{"compound": "MoP (0001) surface", "space_group": "P-6m2, no. 187", "system": "WC-type structure, 15.9 Å slab, cut between atomic planes 1.59 Å apart, with P outermost on one side and Mo on the other, reconstructed in a cell of 6.47 × 6.47 Å at 60°, on the side cut with P outermost, for the Mo atom 1.56 Å below the outermost atom", "method": "r2SCAN", "Bader charge [e]": 0.78, "shortest Mo-P distance [Å]": 2.431}